## Nb<sub>2</sub>Ta<sub>4</sub>C<sub>3</sub> (P31m, trigonal), N<sub>i</sub><sup>0</sup> center, 27-atom simulation cell, with respect to the elemental phases
hybrid DFT (HSE06) results
remark: doubtful: it includes the strain energy of another functional's geometry
formation energy: -1.5 eV

## CoV<sub>3</sub>Ta<sub>2</sub> (R-3m, rhombohedral), Co<sub>V</sub><sup>0</sup> center, 24-atom simulation cell, with respect to the elemental phases
hybrid DFT (HSE06) results
remark: doubtful: it includes the strain energy of another functional's geometry
formation energy: 0.5 eV